* ZnGa2SeTe3 [C2]: M08-HX calculated band gap 4.38 eV
* Li2CdSiS2Se2 [Pm]: BEEF-vdW cell volume per atom 22.7 Å³/atom
* CrNbF6 [P4/mmm], no spin: DFT (LDA) DOS near EF (about ±0.2 eV) 1.245 states/eV per atom
* RbCuGe2 [P42/mmc]: DFT (r2SCAN) (remark: doubtful: it relaxed to a cell whose proportions differ from the given one's by over 8%) E_f 0.45 eV atom⁻¹
* ReSSe [Pm]: rev-vdW-DF2 E_f -0.34 eV atom⁻¹
* C2H3AgClN [P2_1/m], at 3 gigapascals: r2SCAN+D3(BJ) calculated lowest direct band-gap energy E_dir 3.245 eV
* Sc4BP2 [I4/mmm]: DFT (r2SCAN) cell volume per atom 18.8 Å³/atom
* Na2ZnGeTe4 [I-4]: PET-OMat-S (machine-learned potential) lowest zone-centre optic mode frequency (negative when imaginary) 46.30 cm-1
* BaAs3 [C2/m], uniaxial [001] strain of +2%: hybrid DFT (HSE06) DOS near EF (about ±0.2 eV) 0.018 states/eV per atom
* Li2CrCl4 [C2/m]: hybrid DFT (HSE06) calculated band gap 3.34 eV
* PdAg [P21/m]: DFT (r2SCAN) incompressibility 138 GPa
* AuGaSeTe [P-6m2]: r2SCAN+D3(BJ) cell volume per atom 28.2 Å³/atom